Computed values

Q: What does r2SCAN give for a neutral Sr vacancy (6-fold site) in Sr4Te3 in R-3m (28-atom cell)?
A: The mean outward shift of the defect site's first shell of neighbours is 0.053 Å and the largest shift of a host atom is 0.216 Å.

Q: What does r2SCAN give for a neutral vacancy on the barium sublattice (14-fold site) in Ba5Pd2Bi in #69 (cell size N_atoms = 32)?
A: The mean outward shift of the defect site's first shell of neighbours is -0.059 Å and the largest shift of a host atom is 0.291 Å.

Q: What does HSE06 give for a neutral vacancy on the selenium sublattice (site 3 of 5) in Cd8Se5Te3 in #156 (cell size N_atoms = 48)?
A: The mean outward shift of the defect site's first shell of neighbours is -0.277 Å and the largest shift of a host atom is 0.722 Å.

Q: What does r2SCAN give for a neutral vacancy on the lutetium sublattice in NaLuRuH6 in #216 (cell size N_atoms = 36)?
A: The mean outward shift of the defect site's first shell of neighbours is 0.232 Å and the largest shift of a host atom is 0.235 Å.

Task: estimate the r2SCAN result for a neutral Cu-on-Sn antisite (next to 3 Au and 3 In) in AuCuIn2Sn4 in P3m1 (32-atom cell).
Answer: mean outward shift of the defect site's first shell of neighbours -0.298 Å and largest shift of a host atom 0.843 Å

Task: estimate the r2SCAN result for a neutral vacancy on the arsenic sublattice in GaAsS3Se in #1 (cell size N_atoms = 36).
Answer: mean outward shift of the defect site's first shell of neighbours -0.524 Å and largest shift of a host atom 1.065 Å

Q: What does r2SCAN give for a neutral Sn-on-Au antisite in Pd2AuSn4 in R-3m (28-atom cell)?
A: The mean outward shift of the defect site's first shell of neighbours is 0.081 Å and the largest shift of a host atom is 0.131 Å.

Task: estimate the r2SCAN result for a neutral arsenic-on-palladium antisite (site 2 of 3) in La2Pd4GaAs3 in #115 (cell size N_atoms = 30).
Answer: mean outward shift of the defect site's first shell of neighbours 0.231 Å and largest shift of a host atom 0.398 Å

Task: estimate the r2SCAN result for a neutral vacancy on the arsenic sublattice (site 1 of 5) in GaAl6P2As5 in #44 (cell size N_atoms = 28).
Answer: mean outward shift of the defect site's first shell of neighbours -0.154 Å and largest shift of a host atom 0.891 Å

Task: estimate the r2SCAN result for a neutral vacancy on the gallium sublattice (site 4 of 6) in Ga6Al2NP7 in #6 (cell size N_atoms = 32) (remark: doubtful: the result may have an error that comes from the set-up or the analysis).
Answer: mean outward shift of the defect site's first shell of neighbours 0.376 Å

Task: estimate the r2SCAN+rVV10 result for a neutral vacancy on the tin sublattice in SnMoSe4 in #8 (cell size N_atoms = 36).
Answer: mean outward shift of the defect site's first shell of neighbours 0.042 Å and largest shift of a host atom 0.732 Å

Q: What does r2SCAN give for a neutral vacancy on the indium sublattice (site 3 of 4) in In4Ga2P3As3 in #6 (cell size N_atoms = 24)?
A: The mean outward shift of the defect site's first shell of neighbours is -0.279 Å and the largest shift of a host atom is 0.474 Å.